Simulation summary

[PET-OMAD-S (machine-learned potential)] monoclinic BaCaGeS4 (space group #11): formation energy = -1.5 eV/atom